Calculations on trigonal Bi2Cu4Sc3O6 (bismuth copper scandium oxide) (P-3m1) with r2SCAN yield a heat of formation of -1.99 eV atom⁻¹. With HSE06, we obtain for rhombohedral ruthenium(III) oxide (R-3c) a calculated E_gap of 0.83 eV. Calculations on MoTe (P63/m) (no spin) with r2SCAN yield a calculated E_g (direct) of 0.14 eV. Calculations on monoclinic Ca5Tc6O24 (calcium technetium oxide) (C2) with HSE06 (remark: the magnetic order is undecided) yield a largest local moment of 0.42 μB, a magnetization of 0.05 T and an energy of the lowest non-ferromagnetic order relative to the ferromagnetic state of -3 meV per magnetic atom. With r2SCAN, we obtain for orthorhombic ZrGa2Ge (zirconium gallium germanide) (Cmcm) a V/N of 17.7 Å³/atom. With r2SCAN, we obtain for Ba2LaW2N6 (I4/mmm) a ρ_calc of 8.27 g/cc, a decomposition energy (negative if stable) of -14 meV per atom, a cohesive energy of the solid of 5.94 eV atom⁻¹ and a DOS at E_F of 0.11 per eV per atom. Calculations on AsO2 (Pnma) with r2SCAN+rVV10 yield a K_0 of 44 GPa. With r2SCAN, we obtain for a (021) slab of orthorhombic Hf3WC4 (hafnium tungsten carbide) (Cmmm) a surface energy per unit area of 1.63 J/m^2. With r2SCAN, we obtain for monoclinic K3Cu2Au11 intermetallic (C2/m) a heat of formation of -0.23 eV atom⁻¹. With r2SCAN, we obtain for rhombohedral Ti4Ge3N8 (R-3m) a modulus of elasticity in shear of 86.6 GPa and an E of 209 GPa. Calculations on a (112) slab of orthorhombic LaMn2AsN (Cmcm) with r2SCAN (remark: on (112), nearest to La and Mn) yield a r2SCAN E_act for NH3_ads dissociation of 0.74 eV and an energy of the NH3 dissociation transition state with the r2SCAN functional of -0.08 eV. Calculations on cubic PrAcAl2O6 (praseodymium actinium aluminum oxide) (Fm-3m) with r2SCAN yield a heat of formation of -3.56 eV atom⁻¹.